{"compound": "Ti₆PdSn", "space_group": "Pm3̄", "method": "PBEsol", "remark": "doubtful: the average over energy may be far from the value at the Fermi level itself, and can even change the other way", "average DOS within approximately ±0.2 eV of the Fermi level [states/eV per atom]": 1.139}
{"compound": "ZrGaAl2", "space_group": "I4/mmm", "method": "AM05", "average DOS within approximately ±0.2 eV of the Fermi level [states/eV per atom]": 0.315, "average electron speed at the Fermi level [10⁵ m/s]": 6.567}
{"compound": "T′-phase La₂CuO₄", "system": "biaxial ε∥ = -2%, (001) plane", "method": "vdW-DF3-opt1", "average DOS within approximately ±0.2 eV of the Fermi level [states/eV per atom]": 0.104, "strain energy Es [meV per atom]": 12.60, "mean in-plane stress σ∥ (positive = tensile) [GPa]": -6.992}
{"compound": "BaPdSiGe₂", "space_group": "I4mm", "system": "biaxial ε∥ = +2%, (100) plane", "method": "r2SCAN+SOC", "average DOS within approximately ±0.2 eV of the Fermi level [states/eV per atom]": 0.375, "strain energy Es [meV per atom]": 6.052, "mean in-plane stress σ∥ (positive = tensile) [GPa]": 2.202}
{"compound": "MnCoSe2", "space_group": "P-4m2", "method": "LDA (VWN)", "remark": "doubtful", "average DOS within approximately ±0.2 eV of the Fermi level [states/eV per atom]": 1.082, "average electron speed at the Fermi level [10⁵ m/s]": 1.539, "spin polarization near EF [%]": -22.99, "largest single-site spin moment (m_max) [μB]": 2.302}
{"compound": "Hf₃WCN₃", "space_group": "Amm2", "method": "r2SCAN", "average DOS within approximately ±0.2 eV of the Fermi level [states/eV per atom]": 0.293}
{"compound": "Co₅Al₄Ge", "space_group": "P4/mmm", "system": "-0.5% axial strain in the [001] direction", "method": "r2SCAN+rVV10", "average DOS within approximately ±0.2 eV of the Fermi level [states/eV per atom]": 0.362, "spin polarization near EF [%]": 54.41, "largest single-site spin moment (m_max) [μB]": 0.778}
{"compound": "Zr₄CuGaC₂", "space_group": "P6̄m2", "system": "keeping the Ti₄CuGaC₂ lattice", "method": "rMS-RPBEl", "average DOS within approximately ±0.2 eV of the Fermi level [states/eV per atom]": 0.431}